First-principles data

| compound | symmetry | system | theory | remark | result |
|---|---|---|---|---|---|
| orthorhombic Hf0.5Zr0.5O2(100) on amorphous SiO2 | - | O atom (bonded to 2 Hf at 2.02 to 2.37 Å and 1 Zr at 2.05 Å; 4.2 Å from the defect's centre; 2.9 Å into the orthorhombic Hf0.5Zr0.5O2 from the interface) at interstitial H (charge -1; 4.1 Å into the orthorhombic Hf0.5Zr0.5O2 from the interface) in a stack | r²SCAN ΔSCF on HSE06 geometries | atoms' shifts narrowly missed their lab check; one small model of the interface; the alloy is an ordered stand-in | core-level O 1s binding-energy shift (relative to the same atom without the defect) -0.06 eV |
| glassy InGaZnO4 | - | O atom (of a hydroxyl; neighbours In at 2.24 Å (which has 5 O), In at 2.28 Å (6 O), In at 2.40 Å (5 O); H at 0.973 Å; 0.97 Å from the defect) at interstitial H (charge -1; as a hydroxyl; nearest metals Zn at 2.4 Å, Zn at 2.6 Å, In at 2.8 Å, In at 2.8 Å and In at 2.9 Å) | r²SCAN ΔSCF | a learned potential made the glass; it may ionize in a larger cell; metals trap two of the electrons, and in HSE06 such forms are almost never as stable as charge +1; without the cell's charged background, about 0.2 eV higher per unit of positive charge | core-level O 1s binding-energy shift (relative to its element's mean in the defect-free film) 0.86 eV |
| amorphous HfO2 on single-layer MoS2 | - | O atom (bonded to 1 O at 1.46 Å and 3 Hf at 2.21 to 2.38 Å; 1.5 Å from the defect's centre; 2.7 Å into the amorphous HfO2 from the interface) at an O dangling bond (backed by two Hf) (charge +1; 1.8 Å into the amorphous HfO2 from the interface) in a stack | HSE06 ΔSCF on HSE06+D3(BJ) geometries | atoms' shifts narrowly missed their lab check; one small model of the interface | core-level O 1s binding-energy shift (relative to the mean line inside the amorphous HfO2 without the defect) 2.89 eV |
| In-Ga-Zn oxide (amorphous, 5:1:3 metal atomic ratio) | - | O atom (of a hydroxyl; neighbours Zn at 2.25 Å (which has 5 O), In at 2.33 Å (6 O), In at 2.48 Å (5 O); H at 0.969 Å; 0.97 Å from the defect) at interstitial H (charge +1; as a hydroxyl; nearest metals Zn at 2.6 Å, In at 2.8 Å, Zn at 2.8 Å, In at 2.9 Å and Ga at 3.0 Å) | HSE06 ΔSCF on r²SCAN geometries | a learned potential made the glass; includes a lasting rearrangement of the glass; without the cell's charged background, about 0.2 eV higher per unit of positive charge | core-level O 1s binding-energy shift (relative to its element's mean in the defect-free film) 1.17 eV |
| 4H-silicon carbide | P63mc | substitutional oxygen on the carbon site complexed with substitutional boron on the carbon site, 4H polytype, charge +1, on the C site with 4 Si at 1.89 Å and the C site with 4 Si at 1.88 to 1.90 Å, atom: O with 4 Si at 1.89 to 2.33 Å, part of the defect | HSE06 ΔSCF on r²SCAN geometries | such values missed their lab check | core-level O 1s binding-energy shift (relative to O on C's site at charge +2) -0.60 eV |
| glassy Ga2O3 | - | O atom (of a hydroxyl; neighbours Ga at 2.00 Å (which has 6 O), Ga at 2.00 Å (5 O), Ga at 2.32 Å (5 O); H at 1.006 Å; 1.01 Å from the defect) at interstitial H (charge +1; as a hydroxyl; nearest metals Ga at 2.4 Å, Ga at 2.5 Å, Ga at 2.6 Å, Ga at 2.6 Å and Ga at 2.7 Å) | r²SCAN ΔSCF | a learned potential made the glass; without the cell's charged background, about 0.2 eV higher per unit of positive charge | core-level O 1s binding-energy shift (relative to its element's mean in the defect-free film) 1.08 eV |
| a-In-Ga-O (cation ratio In:Ga = 3:1) | - | O atom (neighbours Ga at 1.90 Å (which has 3 O), Ga at 2.14 Å (4 O), In at 2.19 Å (6 O), In at 2.37 Å (6 O); 2.61 Å from the defect) at an O vacancy (charge 0; the missing O was bonded to 1 In and 2 Ga; nearest metals Ga at 1.6 Å, Ga at 1.9 Å, In at 2.0 Å, Ga at 3.2 Å and In at 3.2 Å) | r²SCAN ΔSCF | not checked against measurements; a learned potential made the glass | core-level O 1s binding-energy shift (relative to its element's mean in the defect-free film) -0.03 eV |
| In-Ga-Zn oxide (amorphous, 4:1:1 metal atomic ratio) | - | O atom (of a hydroxyl; neighbours In at 2.07 Å (which has 5 O), In at 2.16 Å (6 O); H at 0.999 Å; 1.0 Å from the defect) at interstitial H (charge +1; as a hydroxyl; nearest metals In at 2.7 Å, In at 2.8 Å, In at 2.9 Å, In at 3.0 Å and In at 3.1 Å) | r²SCAN ΔSCF | a learned potential made the glass; includes a lasting rearrangement of the glass; without the cell's charged background, about 0.2 eV higher per unit of positive charge | core-level O 1s binding-energy shift (relative to its element's mean in the defect-free film) 1.40 eV |